## MoPd4 (I4/m, No. 87), neutral Va_Mo, 30-atom cell, Mo-rich
DFT-r2SCAN results
formation enthalpy: 1.91 eV

## GeSi6C (Pmm2, No. 25), neutral Va_C, 32-atom cell, from the pure elements
SevenNet-0 (machine-learned potential) results
formation enthalpy: -0.02 eV

## Ta2AlC MAX phase (P63/mmc), neutral Al vacancy, 32-atom cell, from the pure elements
MACE-MPA-0 (machine-learned potential) results
formation enthalpy: 2.68 eV

## SrLaAg2Ge2 (P-3m1), neutral Ag vacancy, 24-atom cell, from the pure elements
PET-OMat-S (machine-learned potential) results
formation enthalpy: 1.05 eV

## BaPd2P (I41/amd, No. 141), neutral C_i, 32-atom cell, from the pure elements
SevenNet-0 (machine-learned potential) results
formation enthalpy: 1.77 eV

## ordered In0.75Al0.25Sb (Amm2, No. 38), neutral Va_Sb (next to 2 Al and 2 In), 32-atom cell, from the pure elements
DFT-PBEsol results
formation enthalpy: 2.71 eV

## LaIrSiP (P4/nmm, No. 129), neutral Va_P, 32-atom cell, from the pure elements
vdW-DF2 results
remark: doubtful: it includes the strain energy of another functional's geometry
formation enthalpy: 1.51 eV

## Si6CGe5 (P1, No. 1), neutral Va_Si (site 2 of 3), 36-atom cell, from the pure elements
DFT-PBEsol results
formation enthalpy: 2.44 eV

## ordered MoS0.75Se0.5Te0.75 (Pm, No. 6), neutral S_Te (site 3 of 3), 24-atom cell, from the pure elements
DFT-HSE06 results
remark: doubtful: it includes the strain energy of another functional's geometry
formation enthalpy: -0.80 eV

## MgCdZn5O7 (R3m, No. 160), neutral Va_O (site 2 of 7), 42-atom cell, from the pure elements
AM05 results
remark: doubtful: it includes the strain energy of another functional's geometry
formation enthalpy: 4.46 eV

## LaPd6Te2 (Cm, No. 8), neutral Pd_Te (5-fold site), 36-atom cell, from the pure elements
SOGGA results
remark: doubtful: it includes the strain energy of another functional's geometry
formation enthalpy: 2.93 eV

## Nb6Mo5Co (C2/m, No. 12), neutral Co_Nb (next to 1 Co and 7 Mo), 24-atom cell, from the pure elements
r²SCAN+rVV10 results
remark: doubtful: it includes the strain energy of another functional's geometry
formation enthalpy: 1.18 eV

## ZrTa3C4 (I4/mmm), neutral C vacancy (next to 4 Ta and 2 Zr), 32-atom cell, from the pure elements
DFT-r2SCAN results
remark: doubtful
formation enthalpy: 1.00 eV

## TiTaIr2Co4 (Pmm2, No. 25), neutral Va_Co (site 1 of 4), 32-atom cell, from the pure elements
r²SCAN+rVV10 results
formation enthalpy: 2.41 eV

## ScPt2Zn2Ga2 (R-3m), neutral Sc-on-Ga antisite, 28-atom cell, from the pure elements
MACE-MPA-0 (machine-learned potential) results
formation enthalpy: -0.96 eV

## LaTi2Ir2 (I4/mmm, No. 139), neutral Ir_Ti, 25-atom cell, from the pure elements
MACE-MPA-0 (machine-learned potential) results
formation enthalpy: 0.75 eV

## ScCoBN (P4/nmm, No. 129), neutral O_i, 32-atom cell, from the pure elements
DFT-r2SCAN results
remark: doubtful: it includes the strain energy of another functional's geometry
formation enthalpy: 1.41 eV

## AgSn5 (Fmmm, No. 69), neutral Va_Sn (13-fold site), 24-atom cell, Ag-rich
DFT-r2SCAN results
remark: doubtful: it relaxed to a cell whose proportions differ from the given one's by over 8%
formation enthalpy: 0.45 eV

## Sr2In3 (Fdd2), neutral Sr vacancy, 30-atom cell, In-rich
DFT-HSE06 results
remark: doubtful: it includes the strain energy of another functional's geometry
formation enthalpy: 1.36 eV

## In2Ga2STe5 (Cm), neutral In vacancy (next to 1 S and 3 Te), 30-atom cell, from the pure elements
DFT-HSE06 results
remark: doubtful: it includes the strain energy of another functional's geometry
formation enthalpy: 2.00 eV

## ordered Ga0.75Al0.25As (P21, No. 4), neutral Ga_i, 64-atom cell, from the pure elements
DFT-r2SCAN results
remark: doubtful
formation enthalpy: 2.53 eV

## Cu6ZnGa (P-6m2, No. 187), neutral H_i, 24-atom cell, from the pure elements
mBEEF results
remark: doubtful: it includes the strain energy of another functional's geometry
formation enthalpy: 1.02 eV

## Ca3Mg2Ag (C2/m, No. 12), neutral B_i, 36-atom cell, from the pure elements
SevenNet-0 (machine-learned potential) results
formation enthalpy: 1.25 eV

## Ga2Si2O7 (C2/m, No. 12), neutral Si_Ga, 33-atom cell, from the pure elements
DFT (LDA) results
remark: doubtful: it includes the strain energy of another functional's geometry
formation enthalpy: -0.18 eV

## YbP (Fm-3m, No. 225), neutral Va_Yb, 32-atom cell, Yb-rich
DFT-r2SCAN results
remark: doubtful
formation enthalpy: 6.49 eV

## ordered Mg7In0.5Ga0.5 (P4/mmm, No. 123), neutral Va_Mg (site 3 of 5), 64-atom cell, from the pure elements
DFT-PBEsol results
remark: doubtful
formation enthalpy: 0.56 eV

## TiTe (P4/nmm, No. 129), neutral N_i, 32-atom cell, Te-rich
PET-OMAD-S (machine-learned potential) results
remark: doubtful: it includes the strain energy of another functional's geometry
formation enthalpy: -1.26 eV

## CdHg2ZnTe4 (P1), neutral Te interstitial, 32-atom cell, from the pure elements
DFT-PBEsol results
formation enthalpy: 1.42 eV

## MgZrTa2O8 (P2, No. 3), neutral Mg_Ta (site 2 of 2), 24-atom cell, from the pure elements
DFT (LDA) results
remark: doubtful: it includes the strain energy of another functional's geometry
formation enthalpy: 9.25 eV

## ordered Sn0.1875Si0.8125 (Cm, No. 8), neutral Va_Si (site 6 of 13), 48-atom cell, Si-rich
DFT-r2SCAN results
formation enthalpy: 1.48 eV

## V2MoSi (Ama2), neutral Si vacancy, 32-atom cell, from the pure elements
SCAN+rVV10 results
remark: doubtful: it includes the strain energy of another functional's geometry
formation enthalpy: 5.47 eV

## ZrNiSi (Pnma, No. 62), neutral P_i, 24-atom cell, from the pure elements
MS-PBEl results
remark: doubtful: it includes the strain energy of another functional's geometry
formation enthalpy: 1.44 eV